Calculated properties

Formula & Space group & Method & Remark & Formation energy [eV/atom] \\
\hline
Hf2MoPt & Fm-3m & PET-OMAD-S (machine-learned potential) & - & -0.61 \\
Co5As & Cmmm & rev-vdW-DF2 & doubtful: it includes the strain energy of another functional's geometry & 0.00 \\
ZrTiTa4Mo6 & C2/m, monoclinic & PET-OMat-S (machine-learned potential) & - & -0.11 \\
MgAg2SnS4 & I-42m, tetragonal & HSE & doubtful: it includes the strain energy of another functional's geometry & -0.65 \\
Pb2HgSe2Te & P-3m1, trigonal & rSCAN & - & -0.40 \\
BaPtZnIn & R3m, rhombohedral & HSE & doubtful: it includes the strain energy of another functional's geometry & -0.63 \\
Ru2Si & P-62m, hexagonal & r²SCAN & - & -0.33 \\
Sn2Sb2Te2Se3 & Cm & LAK & doubtful: it includes the strain energy of another functional's geometry & -0.13 \\
NaAgTe & P63/mmc, hexagonal & r²SCAN & - & -0.63 \\
LaHfCu2 & P4/mmm, tetragonal & PET-OMat-S (machine-learned potential) & - & -0.10 \\
NiCuIn & F-43m, cubic & GGA-PBEsol & - & 0.14 \\
BaCaCuIn & R3m, rhombohedral & GGA-PBEsol & - & -0.18 \\
TaTiCo6 & P4/mmm & DFT-LDA & - & -0.35 \\
Cs3AuBr2 & I4/mmm, tetragonal & PET-MAD-S 1.6+D3(BJ) (machine-learned potential) & - & -1.54 \\
Nb2IrCu & P4/mmm, tetragonal & MS2 & - & -0.21 \\
Ga4AlP5 & I-4, tetragonal & HSE & - & -0.56 \\
AlCoMoNi & Pmmm, orthorhombic & GGA-PBEsol & - & -0.10 \\
CuAuSn & P4/nmm, tetragonal & BEEF-vdW & - & 0.03 \\
Pd5PtGe3 & Amm2 & HSE & - & -0.72 \\
LaZr2Zn & P4/mmm & GGA-PBEsol & - & -0.04 \\
Mg4CuSi & I422, tetragonal & PET-OMat-S (machine-learned potential) & - & -0.07 \\
ScZrN & P3m1, trigonal & PET-OMAD-S (machine-learned potential) & - & -1.41 \\
Sr2Rh2GeSi & P4mm, tetragonal & r²SCAN & - & -0.81 \\
BeZnPbTe3 & Cc & r²SCAN & - & -0.39 \\
BaNiIn & P-6m2, hexagonal & DFT-LDA & - & -0.14 \\
MgHg3SeTe3 & R3m, rhombohedral & vdW-DF3-opt1 & - & -0.28 \\
Cu2ZrCl6 & R-3, rhombohedral & r²SCAN & doubtful: it includes the strain energy of another functional's geometry & -1.42 \\
Li2SiSe2S & Cc & DFT-LDA & doubtful: it includes the strain energy of another functional's geometry & -0.96 \\
TaMn2S6 & C2/m, monoclinic & optB86b-vdW & doubtful: it includes the strain energy of another functional's geometry & -0.88 \\
Ag5Pd & P-62m, hexagonal & SG4 & - & -0.02 \\
CaGaP & P4/nmm, tetragonal & PBEsol+D3(BJ) & - & -0.73 \\
Li2Al & Cmcm, orthorhombic & GGA-PBEsol & - & -0.16 \\